DFT results

Task: estimate the r²SCAN result for LiFe$_2$Pd$_4$Cu (R$\bar{3}$m).
Answer: E$_{form}$ -0.21 eV per atom

Q: What does r²SCAN give for Nb3Ni4Sb4 (P-43m)?
A: The mismatch between the occupied Ni d states and those of Cu is 0.12 eV.

Task: estimate the PBE result for Ca2CuZn2P3 (P63/mmc).
Answer: E$_{form}$ -0.79 eV per atom

Task: estimate the HSE06 result for orthorhombic perovskite YScO$_3$.
Answer: computed E$_{gap}$ 6.33 eV
When YScO3 (phase not stated) is measured, the band gap is 5.8 eV (film, co-sputtered on Ge).